* Li2ReBr6 (space group No. 162), two-dimensional crystal, 1 layer: r²SCAN+rVV10 (remark: not the ground state) electron affinity (EA) 5.0 eV